HSE06 on r2SCAN geometries gives an O atom (neighbours Ga at 1.87 Å (which has 4 O), Zn at 2.00 Å (2 O), Zn at 2.09 Å (4 O), In at 2.23 Å (6 O); 2.92 Å from the defect) at an O vacancy (charge +1; the missing O was bonded to 1 Ga and 2 Zn; nearest metals Zn at 1.8 Å, Zn at 2.6 Å, Ga at 3.5 Å, Zn at 3.6 Å and Zn at 3.6 Å) in InGaZnO4 in the amorphous state (remark: a learned potential made the glass; it may ionize in a larger cell; this form is never the stable one in HSE06) a net s spin on the atom (in its PAW sphere) of 0.009 electrons and a net p spin on the atom (in its PAW sphere) of 0.039 electrons. LAK on r2SCAN geometries predicts that a Ga atom (neighbours O at 1.81, 1.82, 1.83 and 1.88 Å; nearest metal Ga at 2.97 Å; 2.27 Å from the defect) at an O vacancy holding one H (charge 0; as H on metal; the missing O was bonded to 3 Ga; nearest metals Ga at 1.8 Å, Ga at 1.9 Å, Ga at 2.3 Å, Ga at 2.9 Å and Ga at 3.3 Å) in amorphous Ga-Zn oxide (Ga:Zn = 5:1) (remark: a learned potential made the glass; this form is never the stable one in HSE06) has a net s spin on the atom (in its PAW sphere) of 0.006 electrons, a net p spin on the atom (in its PAW sphere) of 0.006 electrons and a net d spin on the atom (in its PAW sphere) of 0.001 electrons.